First-principles data

Hf-doped GaAs (F-43m, 6.25% of Ga sites substituted, 1.4×10²¹ cm⁻³), periodically repeated neutral dopants, lattice constants fixed at the undoped r2SCAN values, no SOC by LAK on r2SCAN geometries (remark: not checked against measurements) => band centre of the lowest spin-minority Hf d band within the conduction band, measured from the valence band maximum 2.46 eV, E_d,min − E_V for the lowest minority-spin Hf d level in the conduction band 1.88 eV, lowest minority-spin Hf d CB resonance, upper edge above E_v 3.19 eV, electron filling of the lowest spin-minority Hf d-derived level in the conduction band 0.0 %, PDOS weight on Hf of the lowest minority-spin Hf-d conduction-band level 40 %